First-principles data

tetragonal Ti2MoSb (110) (P4/mmm, no. 123), 4.8 Å film
functional: HISS
density of states within about 0.2 eV of the Fermi level: 0.652 states/eV per atom

triclinic MnVP2O8F2 (P-1, no. 2), neutral O-site vacancy (v_{O}) (site 1 of 4), 28-atom cell
functional: LDA+U
net spin moment of the cell: 10 μB
largest spin moment on one atom: 3.738 μB

ZrAuGaSn (Pmmm)
functional: r2SCAN-L
density of states within about 0.4 eV of the Fermi level: 0.443 states/eV per atom

tetragonal NaAg2Cl3 (100) (I4/mmm, no. 139), 7.8 Å film
functional: r²SCAN
ionization energy: 5.65 eV

orthorhombic TlPbBr3 (Cmcm, no. 63), Cl on the Br site (Cl_{Br}) (2-fold site), 1 in 18
functional: HSE
lattice constant a: 4.422 Å
lattice constant b: 14.56 Å
lattice constant c: 11.20 Å
mean distance from the doped site to its 2 nearest neighbours: 2.892 Å
change in volume per atom: -0.477 %

NiAs-type scandium monotelluride
functional: GGA-PBEsol
density of states within about 0.4 eV of the Fermi level: 0.797 states/eV per atom

hexagonal Hf5TiN6 (P-6m2, no. 187)
functional: r²SCAN
lattice constant a: 3.112 Å
lattice constant c: 16.14 Å

Ti4MoIr3 (I4/mmm), (100) surface, 8.8 Å film
functional: HSE
work function: 4.66 eV

In7GaSe8 (R3m), sheet, 2 layers
functional: r2SCAN+rVV10
remark: doubtful
ionization energy: 5.96 eV

zircon-type ZrSiO4, Ga on the Si site (Ga_{Si}), 1 in 6
functional: GGA-PBEsol
substitution energy: 6.02 eV

tetragonal V4W3Cr (P4/mmm, no. 123)
functional: r²SCAN
volume: 13.9 Å³/atom

Hf3Si3N8 (C2), neutral Si vacancy (site 2 of 2), 28-atom cell
functional: GGA-PBEsol
remark: doubtful: the cell isn't fully relaxed
net spin moment of the cell: 0.204 μB
largest spin moment on one atom: 0.027 μB

KCuS (Pnma), (001) surface, 15.5 Å film
functional: r²SCAN
surface energy: 0.37 J/m2

trigonal SrAl2H2 (11-20) (P-3m1, no. 164), 11.3 Å film
functional: r²SCAN
work function: 3.85 eV

tetragonal ordered Ba0.5Ca0.5Au (P4/mmm, no. 123), Hf on the Ba site (Hf_{Ba}), 1 in 8
functional: r2SCAN+D3(BJ)+SOC
density of states within about 0.4 eV of the Fermi level: 0.597 states/eV per atom

rhombohedral Mn3Sn2 (R-3m, no. 166)
functional: MACE-MPA-0 (machine-learned potential)
remark: not the ground state
lowest optical phonon at the zone centre (negative if imaginary): 65.57 cm⁻¹